First-principles data

## TiWAl6 [C2/m]
EAM (force field) results
remark: doubtful: it relaxed to a cell whose proportions differ from the given one's by over 8%
lowest Γ-point phonon frequency excluding acoustic modes (imaginary reported as negative): 76.13 cm^-1